Computed values

| crystal | space group | method | result |
|---|---|---|---|
| AgCr3O8 | C2/m | r2SCAN+U+rVV10 | ω_max(Γ) without LO-TO splitting 985 cm^-1; strength of the most intense infrared absorption line normalised to the summed strength of all lines 39 %; maximum IR mode intensity 4098 km/mol per formula unit; volume-normalised total infrared band strength 68.11 km/mol per Å³; frequency ω of the phonon with the highest infrared intensity 793 cm^-1 |
| YZrGa3 | Cmcm, no. 63 | DFT (r2SCAN) | ω_max(Γ) without LO-TO splitting 295 cm^-1; frequency of the lowest-lying optical mode 62 cm^-1; frequency of Y vibrating in phase with its periodic images 130.5 cm^-1 |
| Hf2Ni3P3 | Pnma, no. 62 | DFT (r2SCAN) | ω_max(Γ) without LO-TO splitting 435 cm^-1; frequency of the lowest-lying optical mode 67 cm^-1; RMS phonon frequency 249.7 cm^-1 |